Calculated properties

Calculations on the transition state of the gas-phase reaction HfCpCl3 + B(OH)(OSiH3)2 → Hf(OB(OSiH3)2)Cl3 + CpH (singlet path; second reactant: a molecular model of boron's hydroxyl; surface modeled: silica) with ωB97X-D3(BJ) (remark: another of the model's groups binds in the highest saddle, which may lie too low) yield a bond order (Mayer) of the Hf–C bond undergoing cleavage of 0.66 and a bond order (Mayer) of the H–O bond undergoing cleavage of 0.38. Calculations on the band of the O-H stretch of OH bonded to Ga (one mode per cell) at the reacting site before the step O-SnMe3* + H2O → O-SnMe2(OH)* + CH4 (earlier: SnMe4 binds at O-H and loses Me as CH4) on amorphous InGaZnO4 with 6.9 OH per nm² (1.2 nm² cell) with DFT (PBEsol) (remark: not checked against measurements; one small patch, and a learned potential made the glass; rough, from few k-points) yield an in-plane IR intensity per cell (x + y) of 21 km/mol. With r2SCAN + harmonic transition-state theory, we obtain for a single C atom inserted into amorphous Ta50C25N25 (mean over cells, no tunneling) (remark: not checked against measurements; a most stable site has a host atom moved to another place, and a lower one may have been missed; one hop may have a higher saddle; exchange with the host's own atoms wasn't searched, and may be easier; for H in metallic glasses such barriers are mostly above the measured ones; a learned potential made the glass; may be off by several orders of magnitude) a lg(D/(m²·s⁻¹)) at 25 °C of -63.1, a lg(D/(m²·s⁻¹)) at 100 °C of -51.8 and a lg(D/(m²·s⁻¹)) at 400 °C of -31.6. With r2SCAN ΔSCF on r2SCAN+rVV10 geometries, we obtain for a C atom (bonded to 2 H, N and C; one of 2 alike) of intact adsorbed HNEt2 on pristine Rh(111) (coverage 1.01 per nm²) (remark: not checked against measurements) a core-level C 1s binding-energy shift (relative to C bonded to 2 H, N and C in gaseous HNEt2, after adding the adsorbate-free surface's work function) of -0.54 eV, an initial-state part of the C 1s shift (relative to C bonded to 2 H, N and C in gaseous HNEt2, after adding the adsorbate-free surface's work function) of 1.85 eV and a final-state (screening) part of the C 1s shift (relative to C bonded to 2 H, N and C in gaseous HNEt2, after adding the adsorbate-free surface's work function) of -2.39 eV. Calculations on a Ga atom (bonded to 4 O; 2.14 Å from the defect) at an O vacancy with two H 3.9 and 4.1 Å away (charge 0; as two H on metals; the missing O was bonded to 3 Ga; the metals nearest to the vacant site are Ga at 2.1 Å, Ga at 2.1 Å, Ga at 2.8 Å, Ga at 2.9 Å and Ga at 2.9 Å) in a-In-Ga-O (cation ratio In:Ga = 1:5) with r2SCAN meta-GGA (remark: such values missed their lab check; a learned potential made the glass; includes a lasting rearrangement of the glass) yield a ⁷¹Ga quadrupole coupling C_Q (eQV_zz/h) of -19.1 MHz and an asymmetry parameter of the nuclear quadrupole interaction of 0.61. Calculations on Ru(acac)2(CO)2 adsorbed on Ru(10-11) (acac: acetylacetonate) with detailed balance with unit sticking on rev-vdW-DF2 (remark: this method missed its lab check on binding energies) yield a log10 k_des(200 °C) in s⁻¹ of -27.9, a log10 k_des(300 °C) in s⁻¹ of -19.1 and a log10 k_des(400 °C) in s⁻¹ of -13.0. With RPBE//rev-vdW-DF2, we obtain for AlH(CH3)2* + CuI* → AlH(CH3)2I* + Cu* on Al/Cu-terminated θ-CuAl2(101) an activation barrier with respect to the separately adsorbed reactants of 0.56 eV. With TASK, we obtain for Hf on Si's site near the interface of Hf0.5Zr0.5O2/SiO2 on Si(001) (0.8 Å into the amorphous SiO2 from interface 2, the first interface of SiO2 with Hf0.5Zr0.5O2, at a site bonded to 4 O) (remark: one site in one model; shallow levels aren't counted) a charge state stable for all Fermi levels in the Si band gap of 0.00 e. With r2SCAN+rVV10, we obtain for a 6-atom Ni cluster on bare wurtzite ZnO(10-10) (unreacted with the surface) (remark: this method missed its lab check) a relative energy of the upright or heaped isomer with respect to the flat-lying isomer of 0.14 eV. With r2SCAN+rVV10, we obtain for a top Zn atom (originally bonded to 4 Cl) carrying 2 SMe2 on δ-phase ZnCl2(100) (1.82 nm² cell) (remark: a state may be metastable) an atoms-in-molecules (AIM) Bader charge of Zn of 1.12 e, a summed ligand Bader charge of 0.34 e, a Zn atom outward displacement of 1.30 Å, a smallest bond length linking the zinc atom to the surface of 2.35 Å and a remaining surface coordination of the Zn atom, ligands excluded of 3. With ωB97X-D3(BJ), we obtain for the reactant-complex minimum on the gas-phase potential energy surface for the protolysis ScBr3 + HN(CH3)2 → Sc(N(CH3)2)Br2 + HBr (singlet) a Sc–Br distance (bond broken in the reaction) of 2.45 Å, a Mayer bond order of the reaction's scissile Sc–Br bond of 1.03, a H–N distance (bond broken in the reaction) of 1.02 Å, a Mayer bond order of the reaction's scissile H–N bond of 0.94, a Sc–N separation for the bond created by the reaction of 2.22 Å and a scandium-nitrogen bond order from Mayer analysis for the bond that the reaction forms of 0.47. Calculations on a H–F defect pair (H_{i}–F_{N}) in hexagonal GaN (net spin 0 μB at charge +3 and 1 μB at charge +2) with HSE06 + one-dimensional multiphonon theory (remark: one charge is never the lowest (negative U); the pair isn't bound at some charges; one vibration describes it poorly; from an extrapolated curve; near or past the s-wave limit, so it only shows fast capture; such values missed their lab check badly, and real capture can be far faster) yield an electron capture cross-section σn at 300 K via direct multiphonon emission, defect charge q = +3 before capture of 1e-11 cm², an electron capture cross-section σn at 150 K via direct multiphonon emission, defect charge q = +3 before capture of 2.2e-11 cm², an electron capture cross-section σn at 450 K via direct multiphonon emission, defect charge q = +3 before capture of 6.6e-12 cm², an electron capture coefficient Cn at 300 K by direct multiphonon capture, initial charge state +3 of 0.00027 cm³/s and an Ea of the electron capture cross section around 300 K, defect initially in charge state +3 of -0.03 eV. With RPBE on r2SCAN geometries, we obtain for an Nb atom occupying an Zr site in amorphous ZrB2 (mean over sites) (remark: not checked against measurements; a learned potential made the glass; sites were chosen for an easy hop of the host's atom) a binding energy of the solute–V_Zr pair at neighbouring sites (positive = bound) of -0.06 eV, an Em (hop into adjacent Zr vacancy) of 1.96 eV and an excess activation energy of vacancy-mediated hopping over Zr's own (hop barrier difference less vacancy binding) of 0.69 eV. With r2SCAN ΔSCF on r2SCAN+rVV10 geometries, we obtain for a surface Cu atom (bonded to 11 Cu, and to Co of the adsorbate; 1.2 Å below the adsorbate-free surface's top heavy atom) beside the adsorbed product of the step CoCp(CO)2 → Co(C5H5)(CO)* + CO* on bare Cu(110) (coverage 0.93 per nm²) (remark: its lab check passed, but had no case like this; the product may have lower forms) a Cu 2p3/2 core-level binding energy (CLBE, Fermi-level reference, aligned to one measured peak) of 932.69 eV, a copper 2p3/2 core-electron binding energy shift (ΔCEBE) from the same level in the substrate of -0.11 eV, an initial-state contribution to the substrate-referenced copper 2p3/2 binding-energy shift of -0.18 eV and a final-state relaxation term in BE(Cu 2p3/2) − BE(substrate Cu 2p3/2) of 0.07 eV. Calculations on dissociation of adsorbed SiH3Cl into SiH3* and Cl* on the Ni/Si-terminated (111) surface of NiSi at an EtCp precoverage of 1.9 nm⁻² (1.54 nm² cell) with harmonic transition-state theory on rev-vdW-DF2 (remark: this method missed its lab check on clean surfaces' barriers) yield a log10 kb (s⁻¹ per site, unit coverages) at 300 °C of -0.2 and a log10 of the unblocked reaction probability per gas-surface encounter at 300 °C (no blocking by the layer) of -0.9. With HSE06 hybrid DFT, we obtain for Ir on Zn's site in zinc-blende ZnSe [F-43m] a nearest-neighbour distance dNN of Ir (neighbour: Se), charge +2 of 2.38 Å, an Ir dopant offset from the lattice site at q = +2 of 0.06 Å, a nearest-neighbour distance dNN of Ir (neighbour: Se), charge +1 of 2.40 Å, an Ir dopant offset from the lattice site at q = +1 of 0.01 Å, a nearest-neighbour distance dNN of Ir (neighbour: Se), charge 0 of 2.47 Å and an Ir dopant offset from the lattice site at q = 0 of 0.02 Å. With LAK with a full core hole on r2SCAN geometries, we obtain for an O atom (neighbours Ga at 1.82 Å (which has 4 O), Ga at 1.83 Å (4 O), Ga at 2.18 Å (5 O); 2.43 Å from the defect) at an O vacancy (charge +2; the missing O was bonded to 3 Ga; nearest metals Ga at 1.9 Å, Ga at 2.1 Å, Ga at 2.4 Å, Ga at 3.5 Å and Ga at 3.5 Å) in amorphous Ga2O3 (1 eV broadening, energy scale calibrated to ZnO's measured peak) (remark: such values missed their lab check; a learned potential made the glass) an oxygen K-edge XAS onset (0.25 Mb cross-section threshold) of 531.83 eV, an intensity-weighted mean energy of the O K-edge absorption (528–548 eV) of 538.78 eV, a photon energy of the 1st of 3 absorption maxima at the oxygen K edge of 534.5 eV, an energy of the 2nd of 3 peaks in the O K-edge XANES of 537.6 eV and a photon energy at the 3rd of 3 O K-edge absorption maxima of 540.4 eV. Calculations on La on Al's site next to Si on Al's site in alpha-Al2O3 [R-3c] (charge 0, spin 1/2, about C1 symmetry, nucleus: Si with 3 O at 1.69 to 1.72 Å, part of the defect and with the most spin) with r2SCAN on HSE06 geometries (remark: this charge is never the stable one) yield a ∫(ρ↑ − ρ↓) dV over the atom's Voronoi cell of 0.507 electrons. With PBE0-D3(BJ)/SMD//B3LYP-D4, we obtain for aqueous-phase Ga–N bond scission in the GaN cluster model Ga(OH)2(H2O)-NHGa(OH)2(H2O) by CH3COOH (3 further explicit waters, etchant at 1 mol/L, a path on which the metal first binds the new group) (remark: this method missed its lab check; includes the metal's uptake of water; the metal may hold too few waters; forms with a further bridge, which can be much lower, were left out) a free energy of the pre-reaction complex with respect to the isolated reactants at 25 °C of -9.8 kJ/mol and a ΔG(INT) relative to isolated reactants (bond unbroken, new metal-bound group other than H₂O, T = 25 °C) of -21.9 kJ/mol. Calculations on AlH2(Me-amd) adsorbed on Al-terminated RuAl(100) (Me-amd: N,N'-dimethylacetamidinate) with detailed balance with unit sticking on rev-vdW-DF2 (remark: this method missed its lab check on binding energies) yield a log10 k_des(300 °C) in s⁻¹ of -1.4 and a log10 k_des(400 °C) in s⁻¹ of 1.7. With HISS, we obtain for an O antisite on the N site (O_{N}) in Si2N2O [Cmc21] (net spin 1 μB at charge -2 and 0 μB at charge -3) (remark: one charge is never the lowest (negative U)) a ΔQ (-2/-3) of 4.86 amu^½ Å and a largest atomic displacement between the -2 and -3 charge states of 0.70 Å. Calculations on the gas-phase dissociative ionization e⁻ + As(NH2)(OtBu)2 → As(NH2)(OtBu)⁺ + OtBu + 2 e⁻ with PBE0-D3(BJ)//ωB97X-D3(BJ) (remark: not checked against measurements) yield a reaction threshold energy from thermochemistry at 0 K of 9.44 eV. With DFT (PBEsol), we obtain for Ca-Si co-doped h-BN-like Al0.67Sc0.33N (8.33% Ca, 8.33% Si of cation sites), constrained to be planar (stress-free, one quasi-random Al24Sc16Si4Ca4N48 cell) (remark: not checked against measurements) an energy relative to the wurtzite-type (B4) structure of 75.9 meV per formula unit. Calculations on defect complex of Ti_Al and H near the interface of amorphous Al2O3 on amorphous InGaZnO4 (1.3 Å into the amorphous Al2O3 from interface 1) with HSE06 hybrid DFT (remark: one site in one model; shallow levels aren't counted; the passivant doesn't stay bonded at the defect; its depth differs with its charge) yield an equilibrium charge state over the entire bandgap of amorphous InGaZnO4 of 2 e.